Simulation summary

Within r²SCAN+rVV10, HfTaSeTe3 in Pm, No. 6 ((001) in-plane biaxial strain of +2%, no out-of-plane cell relaxation) is found to have an avg. NN distance rNN of 2.732 angstrom, a shortest center-to-vertex distance in the Se coordination polyhedron of 2.636 angstrom and a longest Se–neighbour distance in the first coordination sphere of 2.660 angstrom. Within MS-B86bl, Fe in Fm-3m (spins up-up-down-down) is found to have an electronic DOS in a window of about ±0.4 eV centered on the Fermi energy of 0.978 states/eV per atom and a maximum local spin moment of 1.993 μ_B. In the lab, Fe (fcc, Fm-3m) shows an ordered moment of 0.7 μB (for Fe, metastable fcc phase). NbB12 in Fm-3m, No. 225 was studied in r2SCAN meta-GGA, where its Hill-averaged Poisson ratio equals 0.197, its polycrystalline longitudinal sound velocity equals 11.43 km/s, its isotropic aggregate VS equals 7.017 km/s and its θD from the mean sound velocity equals 1172 K. C9H9ClO3 in P21 (at 0.5 GPa) was studied in rVV10, where its calculated lowest direct bandgap equals 2.840 eV.